Compound & Space group & System & Method & Result \\
\hline
Na$_2$Cd$_3$Cl$_8$ & #166 & - & r2SCAN+rVV10 & E$_{form}$ -1.64 eV per atom \\
LaCu$_3$Al$_2$ & #65 & - & DFT (r2SCAN) & ρ(300 K) 15.9 μΩ-cm \\
α-SrGeO$_3$ & - & - & r2SCAN0 & total magnetic moment per atom 0.00 Bohr magnetons per atom \\
La$_4$Pd$_3$Cu & #25 & (110) surface & DFT (LDA) & surface energy σ 1.01 J m-2 \\
K$_2$PbO$_2$ & #2 & (01$\bar{1}$) surface & r2SCAN+rVV10 & surface energy σ 0.24 J m-2 \\
Mg$_2$Pt & #140 & (211) surface & DFT (r2SCAN) & work function Φ 3.90 eV \\
NbNiP & #62 & (210) surface & DFT (r2SCAN) & r²SCAN adsorption energy of O -0.70 eV; r²SCAN adsorption energy of C 2.22 eV; r2SCAN-calculated ΔΔE_ads(C − O) 2.917 eV \\
Sc2Ge2O7 & Fd-3m & (100) surface & DFT (r2SCAN) & surface energy σ 2.12 J m-2 \\
ZrSnSe4 & Imm2 & - & r2SCAN+rVV10 & theoretical density 5.49 g cm⁻³; decomposition energy (negative if stable) 58 meV/atom; cohesive energy per atom 4.32 eV per atom \\
Nb3Mo2Ru & P4/mmm & - & DFT (r2SCAN) & bulk modulus 233 GPa \\
MgNb$_2$O$_6$ & #14 & (010) surface & DFT (r2SCAN) & surface energy σ 1.07 J m-2 \\
La2MgPdO6 & P21/c & - & r2SCAN+rVV10 & bulk modulus 158 GPa \\